First-principles data

r2SCAN predicts that Ir on Al's site in YAG (Y3Al5O12) in Ia-3d (on the 16a site with 6 O neighbours at a mean 1.92 Å) has a r_min(Ir–O), charge state q = -2 of 2.06 Å, an Ir dopant offset from the lattice site at q = -2 of 0.33 Å, a r_min(Ir–O), charge state q = -4 of 2.01 Å and an Ir dopant offset from the lattice site at q = -4 of 1.19 Å.